DFT results

bare (100) face of TiN, tricarbonyl(1,3-cyclohexadiene)ruthenium adsorbed on a full inhibitor layer of ethanol (bound by EtOH → C2H5O* + ½ H2; 6.7 per nm²), A = 1.78 nm², P = 10 Pa / transition-state theory on rev-vdW-DF2//r2SCAN+rVV10 (remark: not checked against measurements; its electronic state is in doubt; with estimated vibrations) / log10 of the equilibrium fractional coverage by the intact molecule at 250 °C, ignoring reactions -11.2